Relaxed structures from a DFT study of these cases:
- a regular Ge-Ge bond with added N near the interface of GeO2 on Ge(001)
- a regular Ge-Ge bond near the interface of GeO2 on Ge(001)

They can include metastable forms and reference structures, such as a clean host or a free molecule. Learned potentials proposed many of the starting structures, and made any amorphous part.

A periodic cell (Ge124H6NO63, charge +1), relaxed in r2SCAN:
194
Lattice="11.3532 0 0 0 11.3532 0 0.4811 -0.3806 28.5721" pbc="T T T"
O 4.94 4.827 0.107
H 4.227 9.38 0.058
O 5.741 0.556 0.471
O 3.097 2.793 0.848
O 8.552 8.19 0.775
H 11.109 5.396 1.044
Ge 7.144 1.323 1.245
Ge 1.97 7.438 1.253
Ge 9.732 9.434 1.31
Ge 1.93 1.593 1.461
Ge 4.22 4.008 1.501
Ge 10.12 4.335 1.522
Ge 3.792 9.166 1.489
Ge 7.393 7.076 1.6
Ge 8.518 11.141 2.627
Ge 0.095 2.695 2.736
Ge 2.856 5.611 2.725
Ge 0.131 8.341 2.675
Ge 5.847 2.728 2.805
Ge 5.667 8.31 2.826
Ge 2.982 11.134 2.763
Ge 8.656 5.553 3.008
Ge 9.982 1.205 4.074
Ge 4.426 1.212 4.166
Ge 1.468 4.145 4.167
Ge 1.436 9.822 4.171
Ge 7.108 9.803 4.152
Ge 7.179 4.11 4.296
Ge 4.319 6.864 4.255
Ge 10.13 6.985 4.261
Ge 2.927 2.666 5.536
Ge 8.614 2.622 5.604
Ge 2.872 8.354 5.594
Ge 8.578 8.385 5.574
Ge 11.359 11.19 5.605
Ge 0.105 5.509 5.685
Ge 5.716 5.478 5.703
Ge 5.769 11.184 5.667
Ge 1.47 1.264 6.973
Ge 10.005 4.063 7.033
Ge 7.168 6.947 7.018
Ge 4.305 9.755 7.022
Ge 9.955 9.77 7.048
Ge 7.186 1.236 7.063
Ge 4.295 4.036 7.063
Ge 1.504 6.928 7.073
Ge 8.558 5.487 8.437
Ge 2.869 11.181 8.423
Ge 5.727 2.629 8.48
Ge 11.421 2.648 8.463
Ge 2.891 5.474 8.498
Ge 5.721 8.333 8.462
Ge 11.377 8.322 8.463
Ge 8.556 11.16 8.515
Ge 1.458 9.749 9.837
Ge 4.275 1.221 9.878
Ge 9.995 1.228 9.886
Ge 1.463 4.048 9.914
Ge 7.134 4.081 9.861
Ge 4.316 6.9 9.887
Ge 9.963 6.88 9.883
Ge 7.108 9.741 9.918
Ge 8.55 2.657 11.284
Ge 5.703 5.457 11.321
Ge 11.372 5.454 11.337
Ge 2.854 8.321 11.285
Ge 8.525 8.281 11.324
Ge 5.642 11.146 11.34
Ge 11.413 11.141 11.296
Ge 2.881 2.626 11.362
Ge 7.061 1.285 12.662
Ge 1.454 6.893 12.704
Ge 7.094 6.857 12.746
Ge 10.001 9.698 12.676
Ge 1.474 1.15 12.755
Ge 9.962 4.01 12.755
Ge 4.286 4.072 12.779
Ge 4.2 9.728 12.766
Ge 8.515 11.163 13.965
Ge 5.607 8.264 14.148
Ge 5.684 2.638 14.232
Ge 11.409 2.555 14.179
Ge 8.521 5.428 14.176
Ge 2.842 5.506 14.205
Ge 11.397 8.283 14.172
Ge 2.776 11.08 14.317
Ge 7.091 9.768 15.315
Ge 9.901 1.09 15.472
Ge 9.974 6.844 15.522
Ge 4.279 1.151 15.635
Ge 1.433 4.034 15.571
Ge 7.106 4.072 15.652
Ge 4.16 6.981 15.689
Ge 1.323 9.628 15.79
Ge 8.516 8.403 16.727
Ge 8.788 2.74 16.881
Ge 5.859 11.123 16.869
Ge 3.11 2.885 16.995
Ge 11.153 5.227 16.952
Ge 5.508 5.399 17.014
Ge 10.787 10.757 17.053
O 4.467 3.976 17.185
O 9.879 4.058 17.259
Ge 2.858 8.386 17.364
H 6.795 0.674 17.674
O 7.422 7.461 17.736
N 9.527 9.57 17.758
H 0.309 5.63 18.314
O 11.437 0.373 18.384
Ge 4.593 9.797 18.445
O 8.634 1.957 18.456
O 2.502 2.575 18.61
O 2.074 7.3 18.581
O 5.668 5.981 18.662
O 4.028 -0.11 19.306
O 7.219 4.02 19.409
Ge 6.668 7.441 19.445
O 10.738 7.635 19.521
O 5.42 8.703 19.523
Ge 9.529 8.943 19.52
O 1.447 9.676 19.639
Ge 8.574 3.009 19.88
Ge 1.067 7.975 19.876
Ge 11.652 10.97 19.953
O 10.14 3.771 20.07
O 4.187 4.437 20.054
Ge 2.957 3.231 20.19
O 8.056 8.36 20.162
Ge 5.9 4.762 20.383
O 10.156 10.249 20.508
O 1.547 4.048 20.811
O 6.453 6.365 20.902
Ge 4.224 0.407 20.967
O 0.91 0.758 21.075
O 3.377 1.901 21.229
O 5.896 0.78 21.32
O 8.273 2.098 21.328
Ge 11.267 3.892 21.403
O 1.369 7.57 21.542
O 6.04 3.776 21.884
O 3.646 10.416 21.912
Ge 6.676 2.176 22.07
O 10.937 5.403 22.189
O 5.725 8.504 22.515
O 10.993 2.659 22.604
Ge 0.41 1.099 22.723
Ge 0.491 6.738 22.828
Ge 4.526 9.612 23.186
O 10.695 -0.144 23.281
O 7.791 6.463 23.646
Ge 6.209 7.24 23.646
O 10.534 7.594 23.666
O 1.803 1.141 23.76
O 6.854 1.862 23.775
O 3.71 3.169 23.906
O 4.747 6.232 23.924
O 1.781 6.317 23.941
O 3.312 8.737 24.104
O 8.097 10.672 24.221
O 5.156 10.916 24.166
H 4.101 3.978 24.259
Ge 6.683 0.303 24.529
Ge 3.276 7.041 24.53
Ge 9.29 6.736 24.593
Ge 9.697 -0.123 24.729
Ge 2.375 2.46 24.751
O 1.066 3.6 24.938
O 10.063 5.238 25.091
O 6.171 8.297 25.076
H 9.684 1.233 25.406
O 10.217 9.935 25.785
Ge 11.274 4.36 25.992
O 8.776 7.568 26.063
O 6.631 0.645 26.254
O 2.914 1.73 26.252
O 3.159 6.785 26.275
O 1.573 10.448 26.297
Ge 7.119 7.976 26.485
O 10.427 3.048 26.818
O 0.541 7.871 26.768
Ge 11.513 9.572 26.861
Ge 2.703 0.197 27.036
O 0.841 5.223 27.221
O 6.356 6.569 27.198
O 4.234 10.713 27.249
Ge 1.754 6.733 27.348
Ge 5.972 10.899 27.423
O 6.895 9.39 27.498
O 8.046 4.282 27.623
Ge 9.33 3.213 28.184
Ge 6.893 5.384 28.37
O 8.631 1.619 28.525
O 10.945 9.876 28.504
O 1.86 0.467 28.551

A periodic cell (Ge124H6NO63, charge +2, net moment 1 μB), relaxed in r2SCAN:
194
Lattice="11.3532 0 0 0 11.3532 0 0.4811 -0.3806 28.5721" pbc="T T T"
H 4.371 9.236 0.036
O 5.005 4.812 0.109
O 5.805 0.511 0.596
O 3.157 2.811 0.84
O 8.576 8.225 0.797
H 11.154 5.413 1.013
Ge 2.021 7.406 1.241
Ge 7.211 1.349 1.28
Ge 9.762 9.466 1.293
Ge 1.954 1.632 1.426
Ge 4.281 4.014 1.502
Ge 10.175 4.342 1.485
Ge 3.857 9.137 1.452
Ge 7.443 7.09 1.62
Ge 0.204 8.372 2.649
Ge 0.164 2.744 2.743
Ge 2.933 5.634 2.749
Ge 3.057 11.15 2.682
Ge 8.61 11.186 2.657
Ge 5.92 2.763 2.832
Ge 5.731 8.341 2.84
Ge 8.739 5.572 2.995
Ge 4.487 1.229 4.13
Ge 10.078 1.252 4.081
Ge 7.184 9.843 4.144
Ge 1.529 9.861 4.129
Ge 1.548 4.178 4.169
Ge 10.209 7.021 4.231
Ge 7.265 4.154 4.298
Ge 4.404 6.895 4.263
Ge 3.02 2.706 5.528
Ge 8.714 2.675 5.605
Ge 2.963 8.409 5.581
Ge 8.675 8.434 5.562
Ge 0.124 11.239 5.585
Ge 5.818 5.53 5.708
Ge 0.2 5.573 5.68
Ge 5.852 11.233 5.657
Ge 1.577 1.313 6.964
Ge 7.286 1.291 7.042
Ge 4.398 4.084 7.047
Ge 10.111 4.124 7.024
Ge 7.276 7.005 7.007
Ge 4.404 9.803 7.013
Ge 10.071 9.828 7.014
Ge 1.607 6.991 7.06
Ge 2.987 -0.106 8.414
Ge 0.189 2.715 8.449
Ge 8.677 5.563 8.428
Ge 0.142 8.404 8.445
Ge 5.847 2.697 8.462
Ge 3.012 5.545 8.475
Ge 5.847 8.4 8.452
Ge 8.686 11.227 8.483
Ge 7.258 4.151 9.84
Ge 1.585 9.82 9.827
Ge 4.409 1.289 9.855
Ge 10.127 1.292 9.867
Ge 1.588 4.131 9.888
Ge 4.446 6.966 9.869
Ge 10.08 6.977 9.855
Ge 7.254 9.817 9.888
Ge 0.199 -0.135 11.289
Ge 5.809 -0.12 11.3
Ge 3.027 2.714 11.318
Ge 8.694 2.741 11.25
Ge 5.843 5.534 11.305
Ge 11.51 5.574 11.283
Ge 3.013 8.414 11.26
Ge 8.665 8.38 11.316
Ge 7.224 1.367 12.638
Ge 1.637 1.249 12.712
Ge 10.1 4.142 12.682
Ge 1.598 6.999 12.663
Ge 7.224 6.957 12.724
Ge 4.397 9.817 12.725
Ge 10.146 9.787 12.688
Ge 4.434 4.137 12.757
Ge 8.662 -0.091 13.974
Ge 11.575 2.717 14.062
Ge 8.666 5.54 14.127
Ge 2.976 5.592 14.133
Ge 3.037 -0.124 14.242
Ge 5.859 2.718 14.209
Ge 5.752 8.348 14.157
Ge 11.589 8.391 14.165
Ge 7.242 9.853 15.337
Ge 10.06 1.33 15.352
Ge 1.605 4.119 15.509
Ge 10.179 6.885 15.479
Ge 7.247 4.197 15.614
Ge 4.511 1.24 15.673
Ge 4.242 7.046 15.661
Ge 1.624 9.791 15.682
Ge 8.946 8.664 16.609
Ge 8.928 2.893 16.845
Ge 11.184 11.106 16.818
Ge 3.296 3.006 16.95
Ge 11.332 5.269 16.93
Ge 5.613 5.494 16.986
Ge 5.989 11.102 16.965
N 10.225 9.695 17.267
O 10.09 4.096 17.352
Ge 2.904 8.423 17.362
O 4.501 4.199 17.456
H 6.911 0.607 17.83
O 8.153 8.26 18.149
H 0.556 5.678 18.26
O 11.332 0.573 18.382
O 8.459 2.127 18.364
O 2.509 2.519 18.439
O 6.091 6.38 18.417
Ge 4.662 9.726 18.488
O 1.986 7.449 18.575
O 3.931 -0.227 19.276
O 10.597 7.479 19.5
O 6.819 3.937 19.616
Ge 9.135 8.46 19.606
O 1.066 9.752 19.696
Ge 0.88 8.028 19.846
O 5.446 8.774 19.751
Ge 11.102 10.909 19.8
Ge 8.291 2.999 19.882
Ge 6.359 7.284 19.912
Ge 2.658 3.024 20.114
O 9.729 3.925 20.164
O 9.581 10.074 20.157
O 3.939 4.204 20.254
O 1.203 3.856 20.559
O 7.93 7.67 20.613
Ge 5.578 4.433 20.779
Ge 3.963 0.258 20.951
O 11.502 0.711 21.017
O 2.886 1.612 21.104
O 5.756 6.141 21.127
O 8.065 1.887 21.2
O 5.612 0.682 21.346
Ge 11.005 3.884 21.359
O 1.252 7.58 21.494
O 3.468 10.255 21.914
Ge 6.585 1.889 22.141
O 10.851 5.419 22.13
O 5.892 3.496 22.221
O 10.716 2.737 22.635
O 5.644 8.427 22.566
Ge 11.209 1.063 22.688
Ge 0.396 6.738 22.787
Ge 4.387 9.504 23.191
O 10.001 -0.029 23.26
O 3.407 2.788 23.609
O 10.415 7.577 23.608
O 1.248 0.936 23.748
O 7.676 6.402 23.687
Ge 6.081 7.151 23.719
O 6.993 1.494 23.772
O 4.629 6.128 23.933
O 1.655 6.263 23.914
H 3.918 3.507 24.002
O 3.187 8.628 24.108
O 4.99 10.819 24.178
Ge 3.159 6.935 24.533
Ge 2.093 2.21 24.595
Ge 9.209 6.72 24.579
Ge 6.536 0.076 24.668
O 7.889 10.316 24.671
Ge 9.488 -0.303 24.913
O 1.024 3.559 24.88
O 10.024 5.247 25.091
O 5.985 8.201 25.144
O 10.463 9.762 25.562
H 9.469 0.942 25.773
Ge 11.23 4.308 25.938
O 2.799 1.511 26.039
O 8.703 7.606 26.022
O 6.382 0.666 26.314
O 3.068 6.711 26.277
Ge 7.056 7.997 26.487
O 1.704 10.153 26.495
O 10.377 2.991 26.751
Ge 11.513 9.441 26.884
O 11.765 7.721 26.966
Ge 2.639 0.139 27.079
O 0.822 5.092 27.205
O 6.351 6.597 27.27
Ge 1.707 6.608 27.388
O 6.863 9.418 27.497
O 8.106 4.334 27.622
O 4.166 10.775 27.551
Ge 5.912 10.908 27.559
Ge 9.352 3.211 28.158
Ge 6.939 5.402 28.395
O 10.799 9.932 28.42
O 1.747 0.648 28.506
O 8.6 1.64 28.495

A periodic cell (Ge124H6NO63, net moment 1 μB), relaxed in r2SCAN:
194
Lattice="11.3532 0 0 0 11.3532 0 0.4811 -0.3806 28.5721" pbc="T T T"
O 1.281 0.972 0.006
O 4.987 4.845 0.097
H 4.351 9.298 0.061
O 5.782 0.585 0.57
O 3.143 2.825 0.823
O 8.568 8.236 0.775
H 11.14 5.432 1.012
Ge 7.206 1.374 1.302
Ge 2.036 7.445 1.284
Ge 9.754 9.482 1.29
Ge 1.963 1.653 1.478
Ge 4.268 4.031 1.499
Ge 10.175 4.367 1.529
Ge 3.861 9.182 1.485
Ge 7.442 7.12 1.647
Ge 0.19 8.405 2.635
Ge 8.597 11.193 2.637
Ge 2.939 5.637 2.74
Ge 3.054 11.183 2.721
Ge 0.168 2.761 2.763
Ge 5.91 2.795 2.814
Ge 5.73 8.361 2.853
Ge 8.733 5.605 3.016
Ge 10.059 1.266 4.082
Ge 1.512 9.877 4.141
Ge 4.495 1.263 4.154
Ge 1.547 4.205 4.19
Ge 10.214 7.054 4.247
Ge 7.184 9.865 4.162
Ge 7.251 4.174 4.302
Ge 4.391 6.91 4.267
Ge 3.017 2.726 5.521
Ge 8.695 2.693 5.589
Ge 2.951 8.421 5.569
Ge 8.676 8.459 5.552
Ge 0.102 11.255 5.577
Ge 5.805 5.546 5.701
Ge 0.192 5.592 5.671
Ge 5.852 11.26 5.652
Ge 1.571 1.322 6.948
Ge 10.095 4.141 7.012
Ge 7.27 7.027 6.99
Ge 4.394 9.823 7
Ge 10.054 9.848 7.032
Ge 7.277 1.315 7.05
Ge 4.388 4.101 7.053
Ge 1.596 7.005 7.061
Ge 2.982 -0.091 8.39
Ge 0.171 2.716 8.402
Ge 8.663 5.583 8.395
Ge 0.142 8.422 8.428
Ge 5.836 8.417 8.414
Ge 8.653 -0.108 8.481
Ge 5.836 2.714 8.454
Ge 2.995 5.558 8.464
Ge 10.12 1.304 9.844
Ge 7.257 4.175 9.823
Ge 4.447 6.984 9.841
Ge 10.059 7.002 9.831
Ge 1.592 9.832 9.82
Ge 4.395 1.299 9.852
Ge 1.564 4.111 9.855
Ge 7.196 9.84 9.891
Ge 0.191 -0.126 11.247
Ge 8.687 2.751 11.203
Ge 11.477 5.553 11.204
Ge 3.044 8.438 11.232
Ge 5.745 -0.116 11.326
Ge 3 2.709 11.293
Ge 5.831 5.552 11.265
Ge 8.64 8.418 11.271
Ge 1.628 6.943 12.53
Ge 7.235 1.366 12.598
Ge 1.618 1.226 12.711
Ge 4.425 4.138 12.711
Ge 10.077 4.151 12.652
Ge 7.191 7.008 12.678
Ge 10.12 9.824 12.655
Ge 4.319 9.841 12.832
Ge 11.554 8.271 13.941
Ge 8.694 -0.01 13.965
Ge 0.249 2.747 13.997
Ge 8.59 5.544 14.03
Ge 5.825 2.681 14.124
Ge 2.989 5.614 14.054
Ge 5.817 8.424 14.173
Ge 2.807 11.156 14.383
Ge 10.185 6.814 15.324
Ge 10.057 1.47 15.377
Ge 1.667 4.1 15.441
Ge 7.413 9.866 15.395
Ge 7.139 4.247 15.515
Ge 4.488 1.197 15.619
Ge 4.217 7.108 15.587
Ge 1.188 9.509 15.81
Ge 9.337 8.75 16.451
Ge 8.869 3.087 16.724
N 10.902 9.793 16.714
Ge 11.373 5.27 16.763
Ge 3.373 3.012 16.861
Ge 5.558 5.541 16.855
Ge 6.011 11.108 16.923
Ge 10.208 0.055 17.345
O 10.07 4.218 17.34
Ge 2.85 8.364 17.328
O 4.484 4.265 17.482
H 6.813 0.644 17.872
H 0.634 5.805 18.026
O 8.608 8.638 18.071
O 6.342 6.459 18.162
O 8.475 2.249 18.257
O 2.6 2.424 18.339
Ge 4.63 9.726 18.393
O 2.208 7.255 18.644
O 11.044 0.523 18.855
O 3.887 11.089 19.25
O 6.766 3.956 19.535
O 10.724 7.247 19.485
O 1.125 9.533 19.493
Ge 9.293 8.268 19.628
O 5.492 8.764 19.625
Ge 6.349 7.243 19.732
Ge 8.261 3.054 19.796
Ge 1.015 7.818 19.815
Ge 2.646 2.998 19.983
Ge 11.26 10.644 20.076
O 1.137 3.831 20.246
O 9.631 4.046 20.205
O 3.872 4.205 20.251
O 7.959 7.473 20.409
O 9.783 9.75 20.434
Ge 5.53 4.436 20.698
Ge 3.923 0.26 20.906
O 5.649 6.163 20.936
O 2.846 1.629 21.05
O 8.018 1.901 21.085
Ge 11.043 3.848 21.213
O 5.564 0.719 21.301
O 0.624 -0.019 21.471
O 1.308 7.498 21.511
O 3.48 10.252 21.891
Ge 6.568 1.916 22.07
O 5.887 3.534 22.155
O 11.014 5.243 22.228
O 10.866 2.506 22.281
O 5.674 8.44 22.571
Ge 11.381 0.934 22.786
Ge 0.452 6.662 22.806
Ge 4.406 9.523 23.171
O 9.969 0.15 23.389
O 10.435 7.511 23.55
O 6.983 1.524 23.703
O 3.416 2.826 23.687
O 7.692 6.438 23.69
Ge 6.105 7.198 23.759
O 1.314 0.943 23.956
H 3.919 3.582 24.013
O 4.665 6.159 23.952
O 1.698 6.269 23.973
O 3.217 8.648 24.105
O 5.005 10.852 24.139
Ge 6.544 0.121 24.637
Ge 9.227 6.739 24.59
Ge 3.198 6.966 24.573
Ge 2.121 2.285 24.719
O 7.891 10.356 24.668
O 0.955 3.576 24.863
Ge 9.481 -0.278 25.008
O 10.012 5.273 25.145
O 6.006 8.246 25.174
O 10.497 9.76 25.529
H 9.426 0.878 25.981
Ge 11.235 4.349 25.991
O 8.728 7.667 26.004
O 2.805 1.646 26.196
O 6.385 0.714 26.28
O 3.13 6.743 26.31
Ge 7.085 8.038 26.517
O 1.69 10.254 26.459
O 10.392 3.034 26.803
O 0.49 7.754 26.913
Ge 11.539 9.467 26.875
Ge 2.648 0.185 27.127
O 0.884 5.128 27.208
O 6.397 6.625 27.274
Ge 1.763 6.649 27.433
O 6.903 9.48 27.493
O 4.187 10.774 27.468
Ge 5.926 10.96 27.542
O 8.105 4.355 27.652
Ge 9.351 3.239 28.212
Ge 6.937 5.423 28.432
O 10.782 9.932 28.391
O 8.607 1.659 28.508

A periodic cell (Ge124H6NO63, charge -1), relaxed in r2SCAN:
194
Lattice="11.3532 0 0 0 11.3532 0 0.4811 -0.3806 28.5721" pbc="T T T"
H 4.37 9.296 0.036
O 4.986 4.882 0.07
O 5.805 0.594 0.529
O 8.573 8.24 0.742
O 3.157 2.847 0.783
H 11.146 5.462 0.987
Ge 9.764 9.488 1.244
Ge 7.208 1.378 1.308
Ge 2.035 7.457 1.266
Ge 1.979 1.667 1.432
Ge 4.275 4.054 1.472
Ge 10.19 4.398 1.526
Ge 3.87 9.191 1.46
Ge 7.448 7.133 1.632
Ge 0.193 8.424 2.614
Ge 8.612 11.196 2.616
Ge 0.184 2.774 2.733
Ge 2.944 5.652 2.724
Ge 3.063 11.2 2.692
Ge 5.908 2.814 2.799
Ge 5.735 8.376 2.836
Ge 8.739 5.627 3.008
Ge 4.495 1.28 4.137
Ge 10.072 1.283 4.059
Ge 1.519 9.897 4.119
Ge 7.196 9.875 4.147
Ge 1.555 4.216 4.172
Ge 10.219 7.078 4.234
Ge 7.256 4.19 4.288
Ge 4.396 6.925 4.253
Ge 3.022 2.741 5.51
Ge 8.683 8.475 5.546
Ge 5.86 -0.076 5.632
Ge 8.704 2.709 5.573
Ge 2.958 8.441 5.553
Ge 0.114 11.276 5.562
Ge 0.197 5.607 5.651
Ge 5.811 5.563 5.689
Ge 1.581 1.342 6.944
Ge 7.282 1.333 7.036
Ge 4.391 4.119 7.042
Ge 10.101 4.162 7
Ge 1.597 7.024 7.044
Ge 7.276 7.042 6.983
Ge 4.401 9.843 6.987
Ge 10.061 9.873 7.016
Ge 2.996 -0.07 8.389
Ge 0.176 2.739 8.395
Ge 5.838 2.732 8.443
Ge 2.994 5.577 8.449
Ge 8.667 5.601 8.392
Ge 0.145 8.444 8.415
Ge 5.845 8.439 8.405
Ge 8.657 -0.09 8.469
Ge 10.124 1.319 9.83
Ge 7.26 4.185 9.818
Ge 4.448 7.003 9.821
Ge 10.058 7.035 9.824
Ge 1.597 9.853 9.811
Ge 4.413 1.317 9.86
Ge 1.566 4.138 9.853
Ge 7.203 9.86 9.891
Ge 0.193 -0.103 11.239
Ge 8.686 2.753 11.195
Ge 5.828 5.574 11.246
Ge 11.468 5.584 11.195
Ge 3.059 8.463 11.219
Ge 5.771 -0.094 11.344
Ge 3 2.724 11.29
Ge 8.646 8.448 11.282
Ge 1.625 6.986 12.511
Ge 7.285 1.357 12.642
Ge 10.066 4.169 12.626
Ge 1.599 1.261 12.713
Ge 4.432 4.157 12.699
Ge 7.169 7.037 12.669
Ge 10.114 9.875 12.672
Ge 4.313 9.87 12.835
Ge 11.564 8.325 13.932
Ge 11.531 2.745 13.992
Ge 8.551 5.534 13.991
Ge 2.975 5.636 14.018
Ge 8.782 0.056 14.077
Ge 5.844 2.697 14.11
Ge 5.821 8.465 14.183
Ge 2.763 11.157 14.387
Ge 10.168 6.824 15.214
Ge 1.646 4.11 15.378
Ge 7.445 9.881 15.426
Ge 7.199 4.194 15.537
Ge 4.476 1.202 15.562
Ge 10.331 1.327 15.579
Ge 4.206 7.107 15.555
Ge 1.089 9.508 15.915
Ge 9.335 8.679 16.467
Ge 9.008 3.046 16.726
Ge 11.374 5.33 16.682
Ge 3.338 3.003 16.788
Ge 5.535 5.495 16.793
Ge 6.001 -0.209 16.898
N 10.864 9.696 16.898
Ge 2.844 8.366 17.337
O 4.428 4.258 17.449
O 10.09 4.303 17.352
Ge 9.945 -0.09 17.671
H 6.765 0.706 17.854
H 0.646 5.991 17.881
O 8.602 8.21 18.017
O 6.201 6.499 18.09
O 2.543 2.36 18.234
O 8.504 2.339 18.299
Ge 4.647 9.732 18.363
O 2.2 7.318 18.701
O 10.96 0.415 19.132
O 3.873 11.076 19.225
O 6.7 4.028 19.507
Ge 9.243 8.04 19.621
O 5.559 8.812 19.597
O 10.745 7.115 19.672
Ge 6.274 7.216 19.678
Ge 8.201 3.143 19.808
Ge 2.506 2.909 19.881
Ge 1.019 7.776 19.922
O 1.045 9.512 19.854
O 1.05 3.858 20.069
O 3.79 4.021 20.244
O 9.523 4.174 20.315
O 9.549 9.596 20.344
Ge 11.049 10.528 20.342
O 7.883 7.263 20.396
Ge 5.413 4.455 20.637
O 5.403 6.188 20.815
Ge 3.818 0.261 20.87
O 2.566 1.493 20.928
O 7.902 1.966 21.07
Ge 11.02 3.798 21.132
O 5.389 0.893 21.287
O 1.431 7.243 21.543
O 10.898 2.218 21.808
O 3.483 10.223 21.866
O 11.3 10.863 22.022
Ge 6.457 2.03 22.058
O 5.856 3.674 22.143
O 11.201 4.952 22.413
O 5.699 8.395 22.548
Ge 0.53 6.487 22.838
Ge 11.325 0.982 22.935
Ge 4.437 9.501 23.126
O 10.489 7.373 23.497
O 1.556 1.007 23.668
O 6.869 1.627 23.686
O 3.514 2.946 23.71
O 7.725 6.406 23.711
Ge 6.152 7.197 23.77
O 4.726 6.155 24.018
H 4.014 3.678 24.089
O 1.747 6.213 24.077
O 3.264 8.631 24.09
O 5.074 10.822 24.077
O 10.119 1.022 24.18
O 8.027 10.505 24.517
Ge 6.59 0.155 24.563
Ge 2.207 2.284 24.648
Ge 9.275 6.692 24.585
Ge 3.246 6.963 24.603
O 0.92 3.455 24.83
O 6.112 8.299 25.146
O 10.018 5.232 25.207
Ge 9.48 -0.162 25.295
O 10.607 9.854 25.434
Ge 11.274 4.287 25.982
O 8.815 7.705 25.96
O 2.851 1.583 26.116
O 6.432 0.695 26.229
O 3.187 6.798 26.349
Ge 7.17 8.046 26.498
O 1.772 10.166 26.473
H 9.174 0.494 26.615
O 10.432 3.006 26.841
O 0.487 7.709 26.844
Ge 11.575 9.43 26.813
Ge 2.696 0.148 27.084
O 0.975 5.081 27.149
O 6.469 6.623 27.218
Ge 1.78 6.639 27.411
O 4.244 10.757 27.424
O 6.994 9.497 27.465
Ge 5.979 10.955 27.501
O 8.108 4.338 27.645
Ge 9.371 3.252 28.223
O 10.788 9.898 28.317
Ge 6.957 5.43 28.412
O 1.804 0.594 28.522
O 8.634 1.674 28.538
